First-principles data

Q: What does DFT-PBEsol give for wurtzite AlN doped with Hf (6.25% of cation sites), charge-compensated by cation vacancies (2.08% of cation sites) ((0001) film at -1% biaxial strain, one quasi-random Al44Hf3N48 cell, single domain) (remark: the same calculation in r2SCAN+rVV10 missed its lab check)?
A: The effective piezoelectric coefficient d33,f of a clamped film along the film normal is 4.79 pm/V.

Task: estimate the B2GP-PLYP-D3(BJ)//ωB97X-D3(BJ) result for gaseous SeMe(vinyl) (name: methyl(vinyl)selenium) (remark: not checked against measurements; the ion is at best metastable).
Answer: EA_ad (anion is a loosely bound fragment complex) -0.39 eV and VDE of the anion (dissociated into weakly bound fragments) 2.18 eV

Task: estimate the LAK on r2SCAN geometries result for an O atom (bonded to 3 In and 1 Zn; 3.00 Å from the defect) at an O vacancy (charge 0; the missing O was bonded to 1 In, 1 Ga and 1 Zn; nearest metals In at 1.4 Å, Ga at 1.4 Å, Zn at 2.6 Å, Zn at 3.4 Å and Zn at 3.5 Å) in reduced-density amorphous InGaZnO4 (ρ = 5.24 g cm⁻³) (remark: such values missed their lab check; a learned potential made the glass).
Answer: ¹⁷O quadrupolar coupling constant C_Q 2.68 MHz

Task: estimate the optB88-vdW//r2SCAN+rVV10 result for the reaction MoCl5 → MoCl5* (between the inhibitors) at a full inhibitor layer of trimethoxy(propyl)silane (bound by Si(nPr)(OMe)3 → SiC6H15O3* + ½ H2; 1.8 per nm²) on bare Pt(111) (1.67 nm² cell) (remark: not checked against measurements; its electronic state is in doubt; the inhibitors move aside, over an unknown barrier).
Answer: ΔE_rxn (separated reactants → adsorbed products) -1.38 eV

Q: What does r2SCAN+rVV10 + harmonic transition-state theory on rescaled rev-vdW-DF2 geometries and vibrations give for near-surface H diffusion into the Sc-terminated ScSi(010) slab (axes c < a < b, 1.7 H atoms/nm², from its most stable site on the surface to that up to 2.15 Å deep, no tunneling) (remark: not checked against measurements)?
A: The log₁₀(k/s⁻¹) at 200 °C is -3.2, the log₁₀(k/s⁻¹) at 300 °C is -0.4 and the log₁₀(k/s⁻¹) at 400 °C is 1.6.

Task: estimate the DFT-r2SCAN result for an In atom (bonded to 4 O; to 5 O without the defect; 2.49 Å from the defect) at an O vacancy holding one H (charge +1; as H on metal; the missing O was bonded to 1 In, 1 Ga and 1 Zn; nearest metals Ga at 1.8 Å, Zn at 2.0 Å, In at 2.5 Å, Zn at 3.3 Å and In at 3.8 Å) in amorphous mixed oxide of indium, gallium and zinc in the atomic proportions 5:1:6 (remark: such values missed their lab check, which had only other elements; a learned potential made the glass; the sign means little, as η is near 1).
Answer: C_Q(¹¹⁵In) -254 MHz and asymmetry parameter η of the electric field gradient tensor 0.90

Q: What does HSE06 ΔSCF on r2SCAN+rVV10 geometries give for a C atom (bonded to 3 H and C; one of 3 alike) of gaseous triethoxoaluminium (Al(OEt)3) (isolated molecule) (remark: its lab check passed, but lacked some of these elements)?
A: The C 1s binding energy (referenced to the vacuum level, calibrated to one measured line) is 290.52 eV and the ΔEB(C 1s) relative to C bound to 4 H in CH4(g) is -0.32 eV.

Q: What does r2SCAN+rVV10 give for Cr substituting for Te in free-standing monolayer 2H-MoTe2 (remark: not checked against measurements)?
A: The formation energy when neutral (from bcc Cr and solid Te) is 3.26 eV.

Q: What does DFT (LDA) give for polar orthorhombic (Pca21) ZrO2 with Sr on 3.12% of the cation sites and compensating vacancies on 1.56% of the O sites ((001) film at -1% biaxial strain, one quasi-random Zr31SrO63 cell, uniform polarization reversal with oxygen crossing the cation planes, through Pbcm) (remark: the same calculation in r2SCAN+rVV10 missed its lab check; real films switch at far lower fields)?
A: The homogeneous-switching coercive field from the path's steepest slope, forward is 16.0 MV/cm and the ideal coercive field from the steepest point of the switching energy profile, backward is 16.0 MV/cm.

Q: What does DFT (LDA) give for rutile-phase TiO2 doped substitutionally with 2 Y in place of Ti and interstitially with 2 Li per 8 formula units (lowest arrangement found, stress-free, space group C2, the ideal rutile cell's axes a ≤ b) (remark: not checked against measurements; functionals disagree on how polar it is; the cell is polar, so this may be a frozen ferroelectric's response; undoped rutile TiO2 comes out much too soft; includes local shifts around the defects)?
A: The P_ion (formal charges) is 9.8 μC/cm2.

Task: estimate the HSE06 at r2SCAN's lattice result for the Mg–H complex (Mg(Hf)–H(i)) in monoclinic HfZrO4 (hafnium zirconate) (Pc, no. 7) (polar orthorhombic phase, Hf and Zr in alternate (001) planes, charge -1, C1 symmetry, local vibrational mode: the 2nd highest of 2, a bend or wag of H across its bond to O).
Answer: harmonic vibrational frequency 916 cm^-1

Q: What does PBE0-D3(BJ)//ωB97X-D3(BJ) give for the gas-phase dissociation SeH(NEtMe) → Se(NEtMe) + H (remark: not checked against measurements)?
A: The bond dissociation energy at 0 K is 2.61 eV.

Task: estimate the binary-encounter-Bethe (BEB) theory on Hartree-Fock orbitals with an ωB97M-V threshold result for gaseous W(CO)4(NH3) (name: amminetetracarbonyltungsten) (remark: not checked against measurements; Hartree-Fock's electronic state may differ from DFT's).
Answer: electron-impact total ionization cross section (TICS) at 8 eV 0.187 Å², electron-impact total ionization cross section (TICS) at 10 eV 1.45 Å², electron-impact total ionization cross section (TICS) at 12 eV 2.62 Å², electron-impact total ionization cross section (TICS) at 15 eV 4.01 Å², electron-impact total ionization cross section (TICS) at 20 eV 7.00 Å² and electron-impact total ionization cross section (TICS) at 30 eV 12.7 Å²

Q: What does r2SCAN-D4/SMD//B3LYP-D4 give for Ga(OH)2(H2O)-OGa(OH)2(H2O) + NH2OH(aq) (Ga–O cleavage, attack via the etchant's O, Ga2O3 cluster model) (3 further explicit waters, etchant at 1 mol/L, a path on which the metal first binds the new group) (remark: this method missed its lab check; includes the metal's uptake of water; the metal may hold too few waters; forms with a further bridge, which can be much lower, were left out)?
A: The ΔG of the product complex vs. separated reactants (25 °C) is -7.7 kJ/mol.

Task: estimate the scalar-relativistic r2SCAN result for an isolated pair of neutral B and Pt atoms (lowest electronic state found, relative to the separate atoms) (remark: not checked against measurements; lacks spin-orbit coupling, which matters here).
Answer: interatomic potential at 1.4 Å -2.137 eV and interatomic potential at 1.5 Å -4.360 eV

Task: estimate the ωB97M-V//r2SCAN+rVV10 result for AlMe2Cl adsorbed on bare wurtzite ZnO(10-10) (coverage 0.75 per nm², intact) (remark: not checked against measurements; at best metastable, as a reacted form is lower in r2SCAN+rVV10).
Answer: E_ads (vs. ½ [AlMe2Cl]2) -2.24 eV